Calculated properties

DFT (PBEsol) run on Y2GaAlAs4 (Cm) finished: orientationally averaged effective hole mass (harmonic average) = 1.286 m0
DFT (PBE) run on Li2YTe2F (Cmmm) finished: orientationally averaged effective hole mass (harmonic average) = 0.482 m0
DFT (PBEsol) run on Cd3HgZn2Te6 (P3m1), at 1.5 GPa (remark: doubtful: the gap is so narrow that the bands may be inverted) finished: orientationally averaged effective hole mass (harmonic average) = 0.104 m0
DFT (PBEsol) run on In2AlAs3 (Pm) (remark: doubtful: the gap is so narrow that the bands may be inverted) finished: orientationally averaged effective hole mass (harmonic average) = 0.053 m0
DFT (PBE) run on Cd4S3Se (P3m1), -0.5% biaxial strain in the (0001) plane finished: orientationally averaged effective hole mass (harmonic average) = 0.313 m0, total energy per atom referenced to zero strain = 0.529 meV atom⁻¹, ⟨σ_∥⟩ (tension positive) = -0.434 GPa
rev-vdW-DF2 run on HfSn3O8 (Pmmm), +1.5% shear strain between [100] and [001] finished: orientationally averaged effective hole mass (harmonic average) = 1.662 m0
rev-vdW-DF2 run on ZnSnO3 (R3c), -1.2% biaxial strain in the (0001) plane (remark: doubtful) finished: orientationally averaged effective hole mass (harmonic average) = 2.293 m0
DFT (PBE) run on NaLiNb2O6 (R3) finished: orientationally averaged effective hole mass (harmonic average) = 2.916 m0
DFT (PBEsol) run on ScAlO3 (R32), at 4 GPa (remark: doubtful) finished: orientationally averaged effective hole mass (harmonic average) = 1.721 m0
DFT (r2SCAN) run on manganite (HMnO2), +1.5% shear strain between [100] and [010] finished: orientationally averaged effective hole mass (harmonic average) = 2.857 m0, maximum atom-resolved spin moment = 3.682 Bohr magnetons, total energy per atom referenced to zero strain = 0.430 meV atom⁻¹, shear stress σ_s = 1.043 GPa
DFT-LDA run on HfSiO4 (C2), at 3 GPa (remark: doubtful) finished: orientationally averaged effective hole mass (harmonic average) = 2.982 m0
DFT (PBE) run on Hf2ZrTiO8 (P-4m2) (remark: doubtful) finished: orientationally averaged effective hole mass (harmonic average) = 1.218 m0
DFT (PBEsol) run on perovskite MgGeO3 (remark: doubtful) finished: orientationally averaged effective hole mass (harmonic average) = 1.423 m0
mBJ run on CdLaScO4 (I4mm) finished: orientationally averaged effective hole mass (harmonic average) = 1.104 m0
PBE+D3 run on ZnSiO3 (Cm), +2% uniaxial strain along [001] (remark: doubtful) finished: orientationally averaged effective hole mass (harmonic average) = 1.437 m0
RPBE run on Ge2HfTiO6 (I4mm) finished: orientationally averaged effective hole mass (harmonic average) = 0.648 m0
DFT-LDA run on CuAlSiSe4 (I-4) (remark: doubtful) finished: orientationally averaged effective hole mass (harmonic average) = 0.380 m0
DFT (PBE) run on Sc3Al5N8 (Cm), on the lattice of Ga3Al5N8 finished: orientationally averaged effective hole mass (harmonic average) = 3.175 m0
DFT (r2SCAN) run on TaNbO5 (Pmc2_1), +3% biaxial strain in the (010) plane (remark: doubtful) finished: orientationally averaged effective hole mass (harmonic average) = 4.923 m0
mBJ run on Mg4ZnCdO6 (Pm), +0.5% biaxial strain in the (001) plane finished: orientationally averaged effective hole mass (harmonic average) = 1.808 m0
DFT (PBEsol) run on KTaO3 (Pm-3m), -1.5% uniaxial strain along [111] (remark: doubtful) finished: orientationally averaged effective hole mass (harmonic average) = 1.490 m0
GFN1-xTB (tight binding) run on HfSi7C8 (Pm) (remark: doubtful) finished: orientationally averaged effective hole mass (harmonic average) = 4.383 m0
DFT (PBEsol) run on InGa3O6 (R3), +2% biaxial strain in the (0001) plane finished: orientationally averaged effective hole mass (harmonic average) = 1.820 m0, total energy per atom referenced to zero strain = 9.920 meV atom⁻¹, ⟨σ_∥⟩ (tension positive) = 7.821 GPa
mBJ run on ScAl5N6 (C2/m), +2% uniaxial strain along [010], other dimensions held finished: orientationally averaged effective hole mass (harmonic average) = 0.629 m0
DFT (r2SCAN) run on CoCaCr4O8 (F-43m) (remark: not the ground state; doubtful) finished: orientationally averaged effective hole mass (harmonic average) = 5.147 m0
GLLB-SC run on GeSi5 (Imm2) finished: orientationally averaged effective hole mass (harmonic average) = 0.218 m0
DFT (PBE) run on CaCd2ZnO4 (P3m1) finished: orientationally averaged effective hole mass (harmonic average) = 1.023 m0
DFT-LDA run on InScO3 (R32) finished: orientationally averaged effective hole mass (harmonic average) = 1.385 m0
DFT (PBEsol) run on CaZn3O4 (P3m1) finished: orientationally averaged effective hole mass (harmonic average) = 1.160 m0, Voigt–Reuss–Hill shear modulus = 19.14 GPa, aggregate Young's modulus Y (VRH) = 54.50 GPa, elastic modulus C11 = 166.6 GPa, elastic modulus C12 = 97.29 GPa
WC run on HfZr2SiO8 (Cm) (remark: doubtful) finished: orientationally averaged effective hole mass (harmonic average) = 5.686 m0
DFT-LDA run on Zn2GeSiN4 (Pc), -0.5% uniaxial strain along [001] finished: orientationally averaged effective hole mass (harmonic average) = 1.094 m0
DFT (PBEsol) run on Sr2HfZrO6 (P4/mmm), at 5 GPa (remark: doubtful) finished: orientationally averaged effective hole mass (harmonic average) = 1.197 m0